First-principles data

formula & space group & case & functional & remark & result \\
\hline
the gas-phase dissociative electron attachment e⁻ + POCl3 → POCl2 + Cl⁻ & - & - & CCSD(T)//ωB97X-D3(BJ) & not checked against measurements & thermochemical threshold energy at 0 K 0.15 eV \\
reaction Co(iPr-dad)2(g) + 2 SiH2I2(g) → CoSi2(s) + 3 CH3CCH(g) + 2 CH3CN(g) + 1/2 C2H4(g) + 2 HCN(g) + 5 H2(g) + 4 HI(g) & - & iPr-dad: 1,4-diisopropyl-1,4-diazabutadiene & ωB97M(2) with measured sublimation enthalpies and rev-vdW-DF2's formation energy of the solid & the same calculation in ωB97M-V missed its lab check & reaction enthalpy at 298 K 11.60 eV \\
amorphous Al2O3 with 7.2 OH per nm² & - & reaction O-H* + Hf(NMe2)4 → O-Hf(NMe2)3* + HNMe2 (Hf(NMe2)4 = tetrakis(dimethylamido)hafnium) at a full inhibitor layer of acetylacetone (enol) (bound by Hacac + OH* → C5H7O2* + H2O; 3.6 per nm²), 1.11 nm² cell & ωB97M-V//r2SCAN+rVV10 & not checked against measurements; from a constrained structure, not a true saddle; one patch of a glass that a learned potential made; the slab has a lower form & transition-state energy (relative to the separated reactants) 0.54 eV; activation barrier (from the adsorbed state) 1.39 eV \\
adsorbed CHC on the Si-terminated (112) surface of tetragonal MoSi$_{2}$ & - & 1.24 nm² surface supercell & rev-vdW-DF2 & not checked against measurements; the surface itself rearranges; at best metastable in rev-vdW-DF2; a forced packing, past saturation & mean formation energy per adsorbate (12.9 per nm², against CH4(g) and H2(g)) 3.80 eV \\
ionizing electron–SnCl$_{3}$(NCO) collision in the gas phase that yields the SnCl$_{3}$ cation, a neutral NCO fragment and 2 free electrons & - & - & ωB97M-V//ωB97X-D3(BJ) & not checked against measurements & thermochemical threshold energy at 0 K 12.14 eV \\
β-Si$_{3}$N$_{4}$(10-10) with NH$_{2}$ and NH coverages of 4.5 and 4.5 nm⁻² & - & etch step (*N)3Si(NH2) + HF(g) + HF(g) → (*N)2SiF(NH2) + *NH + HF(g) (HF breaking the Si-N back bond, with a second HF as the proton's relay), 1.32 nm² supercell & r2SCAN+rVV10 & a lower adsorbed state, with the proton already passed, may exist; a proton is already shared or passed in the adsorbed state; the saddle covers only a later part of the step & zero-point correction to the activation barrier (from the adsorbed state) -0.02 eV \\
amorphous ternary oxide containing indium and zinc in a mole ratio of 1 to 5 & - & O atom (neighbours Zn at 1.96 Å (which has 4 O), Zn at 2.00 Å (5 O), In at 2.16 Å (6 O), In at 2.18 Å (6 O)), undefected host, quenched structure no. 1 & r2SCAN ΔSCF & not checked against measurements; a learned potential made the glass & core-level O 1s binding-energy shift (relative to its element's mean in the defect-free film) -0.27 eV \\
N on O's site in amorphous InGaZnO4 (cooled at 3 K/ps) & - & at an O site originally bonded to Ga at 1.85 Å, Zn at 2.03 Å, Zn at 2.07 Å, Zn at 2.09 Å & r²SCAN & a learned potential made the glass; not checked against measurements, and a related check on crystals missed; one site in one model & reaction energy of filling the O vacancy (negative if favourable) (from ½N2, charge 0 when empty and -1 when filled, Fermi level at the conduction band minimum) -0.29 eV; reaction energy of filling the O vacancy (negative if favourable) (from ½N2, charge +2 when empty and -1 when filled, Fermi level at the conduction band minimum) 0.39 eV \\
cubic AsB & F-43m & $\mathrm{Ti_{B}}$ center, neutral, 1 unpaired electron, Ti relaxed off the site, like an interstitial beside a vacancy, 1e20 defects/cm³, 300 K, relaxation-time approximation & HSE06 (partly with r2SCAN force constants) + T-matrix and Boltzmann transport & the same calculation in r2SCAN missed its lab check; leaves out scattering by the defect's spin or reorientation; rough, as its electronic state depends on the k-points & phonon frequency (below which 50% of the heat is carried) 1.1 THz; phonon mean free path (below which 50% of the heat is carried) 2500 nm \\
bare Ir(111) & - & N atom (bonded to 3 Ir of the surface) of adsorbed atomic N, coverage 0.98 per nm² & PBEsol ΔSCF on r2SCAN+rVV10 geometries & - & core-level N 1s binding energy (from the Fermi level, calibrated to one measured line) 397.77 eV \\
gas-phase dissociative electron attachment e⁻ + SiMe(OH) → SiMe⁻ + OH & - & - & PBE0-D3(BJ)//ωB97X-D3(BJ) & not checked against measurements & thermochemical threshold energy at 0 K 4.15 eV \\
the gas-phase dissociative electron attachment e⁻ + Al(CH2SiMe3)Cl2 → Al(CH2SiMe3)Cl⁻ + Cl & - & - & PBE0-D3(BJ)//ωB97X-D3(BJ) & not checked against measurements & thermochemical threshold energy at 0 K 3.45 eV \\
amorphous In-Ga-Zn oxide (In:Ga:Zn = 5:1:6) & - & O atom (bonded to 3 In and 1 Zn; 2.70 Å from the defect) at an O vacancy holding one H (charge -1; as H on metal; the missing O was bonded to 2 In and 2 Zn; nearest metals Zn at 1.9 Å, In at 2.1 Å, In at 2.1 Å, Zn at 2.5 Å and In at 3.2 Å) & HSE06 on r2SCAN geometries & such values missed their lab check; a learned potential made the glass; it may ionize in a larger cell; metals trap two of the electrons, and in HSE06 such forms are almost never as stable as charge +1 & quadrupole coupling C_Q of ¹⁷O -1.89 MHz \\
4H-CSi & - & $\mathrm{Hf_{i}}$ center, ground-state configuration along the migration path & PBEsol & a rival form or path lies close; not checked against measurements & lowest principal value of the elastic dipole (positive if it expands the crystal) (charge +4, Fermi level at the valence band top) 1.7 eV; middle principal value of the elastic dipole (positive if it expands the crystal) (charge +4, Fermi level at the valence band top) 37.4 eV; highest principal value of the elastic dipole (positive if it expands the crystal) (charge +4, Fermi level at the valence band top) 41.1 eV \\
gaseous hexamethyldisilazane (SiMe3(NHSiMe3)) & - & N atom (bonded to H and 2 Si), isolated-molecule calculation & PBEsol ΔSCF on r2SCAN+rVV10 geometries & - & core-level N 1s binding energy (from the vacuum level, calibrated to one measured line) 403.19 eV; core-level N 1s binding-energy shift (relative to N bonded to 3 H in gaseous NH3) -2.33 eV \\
gaseous GeCl2(NMe3) & - & name: dichloro(trimethylamine)germanium & ωB97M-V//ωB97X-D3(BJ) & - & Cl 3p share of the orbital emptied by vertical ionization 36 %; Ge 4s share of the orbital emptied by vertical ionization 26 %; Ge 4p share of the orbital emptied by vertical ionization 24 %; N 2p share of the orbital emptied by vertical ionization 7 %; root-mean-square radius of the orbital emptied by vertical ionization 2.0 Å \\
gas-phase dissociative ionization e⁻ + ZnMe(OiPr) → ZnMe + OiPr⁺ (rearranged) + 2 e⁻ & - & - & B2GP-PLYP-D3(BJ)//ωB97X-D3(BJ) & not checked against measurements & thermochemical threshold energy at 0 K 9.45 eV \\
the gas-phase dissociative electron attachment e⁻ + Ni(O)H → NiH + O⁻ & - & - & PBE0-D3(BJ)//ωB97X-D3(BJ) & not checked against measurements; a ground state's spin is unsure & thermochemical threshold energy at 0 K 1.63 eV \\
the reaction 2 RuH2(PF3)4(g) + 3/2 Si2H6(g) → Ru2Si3(s) + 8 PF3(g) + 13/2 H2(g) & - & - & CCSD(T) with measured sublimation enthalpies and rev-vdW-DF2's formation energy of the solid & - & reaction enthalpy at 298 K 0.50 eV \\
hydroxylated anatase TiO2(001), with 4.7 terminal OH per nm², after adsorbing 4.7 HCl per nm² & - & 1.28 nm² cell & r2SCAN+rVV10 & from a provisional projection & mean Cl-Ti ICOHP (added Cl bonded to 1 Ti) -3.02 eV; mean Cl-Ti bond order ICOBI (added Cl bonded to 1 Ti) 0.58 \\
H-terminated Si(100)-(2×1) (one H per dimer atom) & - & surface Si atom (bonded to H and 3 Si, and to B of the adsorbate; 0.1 Å below the adsorbate-free surface's top heavy atom) beside intact adsorbed BH3, adsorbate coverage of 0.85 per nm² & r2SCAN ΔSCF on r2SCAN+rVV10 geometries & its lab check passed, but had no case like this & core-level Si 2p3/2 binding energy (from the vacuum level of the adsorbate-free surface, calibrated to one measured line) 104.82 eV; core-level Si 2p3/2 binding-energy shift (relative to the substrate's own line) 0.97 eV; initial-state part of the Si 2p3/2 shift (relative to the substrate's own line) 0.75 eV; final-state (screening) part of the Si 2p3/2 shift (relative to the substrate's own line) 0.22 eV \\
interstitial H in amorphous In-Zn-O with an In/Zn atomic ratio of 1/3 & - & q = -1, O–H group with O–Zn = 2.09, 2.13 Å, O–In = 2.19 Å, H···O = 2.03 Å to the next O & r²SCAN & a learned potential made the glass; this method's wavenumbers just missed their lab check & harmonic O-H stretch wavenumber 3559 cm-1; O-H bond length 0.976 Å; Bader charge of H 0.59 e \\
MeSH adsorbed on bare Co(0001) & - & coverage 1.19 per nm², reacted: split into CH3S (on Co) and H (on Co), 1 S-H bond opened & r2SCAN+rVV10 & this method missed its lab check; other products may be lower & reactive adsorption energy from the gas (negative if exothermic) -2.36 eV \\
Y-doped wurtzite GaN with Y on 16.7% of cation sites & - & (0001)-oriented film at +3% biaxial strain, single Ga$_{40}$Y$_{8}$N$_{48}$ special quasirandom structure, monodomain & PBEsol & not checked against measurements & elastic constant C11 241 GPa; elastic constant C12 97 GPa; elastic constant C13 94 GPa; elastic constant C33 230 GPa; elastic constant C44 81 GPa \\
the reaction MoO(OH)* + H* → MoO* + H2O* on Mo(321) & - & - & rev-vdW-DF2 & this method puts whole depositions too far uphill & reaction energy (each species adsorbed separately) 1.25 eV \\
gaseous B(vinyl)Cl2 & - & - & PBE0-D3(BJ) & - & dipole moment 1.95 D; HOMO energy -8.56 eV; calculated HOMO-LUMO gap 6.32 eV; zero-point energy 129.9 kJ/mol; standard entropy at 298 K 326 J/(mol K); harmonic wavenumber of the strongest infrared band 927 cm-1 \\
monoclinic HfO$_{2}$ & P2$_{1}$/c & $\mathrm{C_{O}}$-$\mathrm{F_{O}}$ complex, charge 0, spin 1/2, on the O site with 4 Hf at a mean 2.20 Å and the O site with 3 Hf at a mean 2.08 Å, about C1 symmetry, nucleus: Hf with 6 O at 2.06 to 2.25 Å and 1 C at 2.24 Å, 2.24 Å from the atom with the most spin & PBEsol on HSE06 geometries & this charge is never the stable one & net spin on the atom (in its Voronoi cell) 0.030 electrons \\
added Ga atom in a-SiCN:H (H content 21 at.%) & - & charge state +1, E$_{F}$ at midgap, averaged over the lowest-energy site of each cell & r2SCAN+rVV10 on r2SCAN geometries & not checked against measurements; the glass is a bond-switching model; the guest binds to a flaw of the glass in some cells; the glass settled further in some cells & solution energy (against bulk Ga) -0.06 eV; solution energy (against a free Ga atom) -3.09 eV \\
one Na atom on free-standing graphene with a Stone-Wales defect & - & - & r2SCAN+rVV10 & this method missed its lab check & binding energy (at its deepest site, against the free atom, positive if bound) 1.33 eV; energy relative to the free atom (at the transition state for passing through) 7.13 eV; energy relative to bulk Na (at its deepest site) -0.19 eV; energy relative to bulk Na (at the transition state for passing through) 8.26 eV; energy relative to an adatom on the pristine sheet (at its deepest site) -0.40 eV; energy relative to an adatom on the pristine sheet (at the transition state for passing through) 8.06 eV \\
PbTiO$_{3}$ crystallized in a perovskite lattice & - & (001) film at +3% biaxial strain, space group Pmc21 & r2SCAN+rVV10 & not checked against measurements; functionals give different space groups & effective coordination number of Ti 4.4; largest displacement of Ti from its ideal site 0.35 Å; largest displacement of O from its ideal site 0.05 Å \\
anatase TiO2 with 1 Ce for Ti in 16 formula units & - & stress-free, space group C2 & HSE06 on r2SCAN+rVV10 geometries & not checked against measurements & calculated band gap 3.64 eV \\
[Ce(C$_{6}$H$_{4}$O$_{2}$)(H$_{2}$O)$_{6}$]⁺ dissolved in water & - & dodecahedral, doublet, ligand bound by 2 phenolic O; ligand, in any protonation state: catecholate & ωB97M-V/SMD//B3LYP-D4 with 12 explicit outer waters & - & total intrinsic atomic orbital charge on the outer waters 0.16 e \\